DFT results

Calculations on a surface Cu atom (bonded to 9 Cu, and to Ge of the adsorbate; level with the adsorbate-free surface's top heavy atom) beside the adsorbed product of the step GeH4 → GeH3* + H* on bare Cu(111) (coverage 1.14 per nm²) with RPBE ΔSCF on r2SCAN+rVV10 geometries (remark: its lab check passed, but had no case like this; the product may have lower forms) yield a Cu 2p3/2 core-level binding energy (CLBE, Fermi-level reference, aligned to one measured peak) of 932.89 eV and a Cu 2p3/2 relative binding energy (substrate line set to zero) of 0.08 eV.
Calculations on a surface Cu atom (bonded to 2 H and O, and to C of the adsorbate; 0.6 Å below the adsorbate-free surface's top heavy atom) beside reacted AlMe2(OiPr) (split into C4H10AlO (on Cu and O) and CH3 (on O)) on clean (111) surface of Cu$_{2}$O (adsorption density 0.81 nm⁻²) with PBEsol ΔSCF on r2SCAN+rVV10 geometries (remark: its lab check passed, but had no case like this; another termination may be more stable; the surface is metastable, as it has a lower form; includes a rearrangement of the slab; its calibration, in a metal, may not carry over; other products may be lower; less sure for a transition metal in a compound) yield a Cu 2p3/2 binding energy (referenced to the vacuum level of the adsorbate-free surface, calibrated to one measured line) of 937.99 eV.